Computed values

Q: What does DFT-r2SCAN give for the V_C–H complex in AlV2C [P63/mmc, #194] (nearest neighbors of H: 6 V)?
A: The nearest H–V separation is 2.01 angstrom and the H offset from the closest perfect-lattice C position (a vacancy) is 0.00 angstrom.